Calculated properties

* Ga3AlN4 (Cm), -1% biaxial strain in the (010) plane: SevenNet-l3i5 (machine-learned potential) energy relative to the unstrained structure 2.493 meV/atom, mean in-plane stress σ<sub>∥</sub> (positive = tensile) -3.501 GPa
* PtTiCa<sub>2</sub>O<sub>6</sub> (No. 12), +0.5% (010) biaxial strain: MACE-MPA-0+D3(BJ) (machine-learned potential) energy relative to the unstrained structure 0.661 meV/atom, mean in-plane stress σ<sub>∥</sub> (positive = tensile) 1.863 GPa
* Rb6ClBr5 (C2/m), +1% biaxial strain in the (100) plane: MACE-MPA-0 (machine-learned potential) energy relative to the unstrained structure 0.718 meV/atom, mean in-plane stress σ<sub>∥</sub> (positive = tensile) 0.312 GPa
* MgZnO2 (Pm), +2.25% shear strain between [001] and [010]: rigid-ion Morse (force field) energy relative to the unstrained structure 0.551 meV/atom, stress in shear 0.660 GPa
* MoSiC2 (P-4m2), +3% biaxial strain in the (001) plane, other dimensions held: PET-OMat-S (machine-learned potential) energy relative to the unstrained structure 25.35 meV/atom, mean in-plane stress σ<sub>∥</sub> (positive = tensile) 10.80 GPa
* GaKSe<sub>2</sub> (No. 122), +2.4% (001) biaxial strain, out-of-plane dimension fixed: PBEsol energy relative to the unstrained structure 7.359 meV/atom, mean in-plane stress σ<sub>∥</sub> (positive = tensile) 1.796 GPa
* CoPd (C2/m), +1% biaxial strain in the (100) plane, other dimensions held: PET-OMat-S (machine-learned potential) energy relative to the unstrained structure 3.170 meV/atom, mean in-plane stress σ<sub>∥</sub> (positive = tensile) 3.618 GPa
* Ti<sub>2</sub>ZrHfO<sub>8</sub> (No. 21), +3% uniaxial deformation along [010]: r2SCAN energy relative to the unstrained structure 4.597 meV/atom, uniaxial stress (+ tensile, − compressive) 3.988 GPa